First-principles data

[DFT-PBEsol] rhombohedral magnesium lanthanum iron sulfide (MgLa₂FeS₆) (space group R3̄, no. 148): bulk modulus = 75 GPa
[mBEEF] cubic sodium strontium iridium hydride (NaSrIrH₆) (space group F4̄3m, no. 216): formation energy = -0.60 eV/atom
[mBEEF] L10 TaIr, uniaxially strained by +0.5% along [100]: density of states within about 0.2 eV of the Fermi level = 0.683 states/eV per atom, mean Fermi velocity = 6.756 10⁵ m/s, energy relative to the unstrained cell = 0.415 meV/atom, uniaxial stress, positive in tension = 1.911 GPa
[DFT-PBEsol] In5PAs2Sb2 (space group Imm2), +3.6% shear strain between [100] and [001] (remark: without LO-TO splitting): highest zone-center phonon = 305 cm-1
[DFT-r2SCAN] monoclinic In₂ZnGeN₄ (space group Pm, no. 6): density = 6.479 g/cm³, mean distance to the nearest neighbour = 1.959 Å, lattice constant a = 5.483 Å, lattice constant b = 3.333 Å, lattice constant c = 5.943 Å, β of the conventional cell = 90.23 °
[DFT (LDA)] monoclinic ordered HfPtZn₀.₅Hg₀.₅ (space group C2/m, no. 12): computed band gap = 0.00 eV
[DFT-PBEsol] rhombohedral Rh₂Cu₃ intermetallic (space group R3̄m, no. 166) (remark: without LO-TO splitting): highest zone-center phonon = 259 cm-1
[DFT-r2SCAN] tetragonal barium strontium indium oxide (BaSr₂InO) (space group P4/mmm, no. 123): resistivity times mean free path, ρλ (along c) = 32.38 10⁻¹⁶ Ω m²